[PET-OMat-S (machine-learned potential)] Zr₄Mo₅Fe₃ (C2/m), +2% uniaxial strain along [010], other dimensions held: energy relative to the unstrained cell = 4.957 meV/atom, uniaxial stress, positive in tension = 4.708 GPa